Simulation summary

## hexagonal NbSi2, substitutional Ta impurity at the Nb site (Ta_Nb), dopant: Ta, 16.7%
PBEsol results
density of states within about 0.4 eV of the Fermi level: 0.327 states/eV per atom

## HfPtSe4 in P-3m1
rev-vdW-DF2 results
density of states within about 0.4 eV of the Fermi level: 0.144 states/eV per atom

## vacancy-ordered double perovskite Rb2WCl6, neutral interstitial W (W_i), cell size N_atoms = 36
r2SCAN+SOC results
remark: doubtful: the average over energy may be far from the value at the Fermi level itself, and can even change the other way
density of states within about 0.4 eV of the Fermi level: 0.600 states/eV per atom

## Ru2Ni in #164, substitutional Co impurity at the Ru site (Co_Ru), dopant: Co, 25%
r2SCAN results
density of states within about 0.4 eV of the Fermi level: 1.153 states/eV per atom
spin polarisation near the Fermi level: -12.89 %
net spin moment of the cell: 3.584 μB
largest spin moment on one atom: 2.030 μB

## W3Mo in Cmmm, neutral C interstitial, 36-atom cell
PBE results
density of states within about 0.4 eV of the Fermi level: 0.550 states/eV per atom

## CoCuSi4 in #166, substitutional Ge impurity at the Si site (Ge_Si) (10-fold site), biaxially strained by +4.5% in the (0001) plane ({111} in cubic notation), substituted fraction 1/16
PBEsol results
density of states within about 0.4 eV of the Fermi level: 0.343 states/eV per atom

## BiRuO3 in #161
PBE results
remark: doubtful
density of states within about 0.4 eV of the Fermi level: 0.628 states/eV per atom

## Ag9In2Sn in #10, substitutional Li impurity at the Ag site (Li_Ag) (site 4 of 4), sublattice concentration 1/18
PBEsol results
density of states within about 0.4 eV of the Fermi level: 0.287 states/eV per atom

## CuGaAl in #216, neutral antisite Cu on the Ga sublattice (Cu_Ga), cell size N_atoms = 24
PBE results
density of states within about 0.4 eV of the Fermi level: 0.294 states/eV per atom

## ordered Si0.5Sn0.5 in #40
PBEsol results
density of states within about 0.4 eV of the Fermi level: 0.386 states/eV per atom

## Hg2AsI in #160, substitutional Te impurity at the I site (Te_I), sublattice concentration 1/7
LDA results
density of states within about 0.4 eV of the Fermi level: 0.099 states/eV per atom

## WTaSeTe3 in P3m1, In substituting for W, 1 in 4
r2SCAN+rVV10 results
density of states within about 0.4 eV of the Fermi level: 0.603 states/eV per atom

## TiWGe2Si2 in #22
PBEsol results
density of states within about 0.4 eV of the Fermi level: 0.398 states/eV per atom

## ZnMnTe2 in P312
PBE results
remark: not the ground state
density of states within about 0.4 eV of the Fermi level: 0.496 states/eV per atom
spin polarisation near the Fermi level: -3.24 %
largest spin moment on one atom: 4.083 μB

## Ti5CN4 in R-3m, Zr substituting for Ti (site 1 of 3), 6.67% Zr
LDA results
density of states within about 0.4 eV of the Fermi level: 0.353 states/eV per atom

## Ca3TiCBi2 in P-6m2
PBEsol results
density of states within about 0.4 eV of the Fermi level: 0.711 states/eV per atom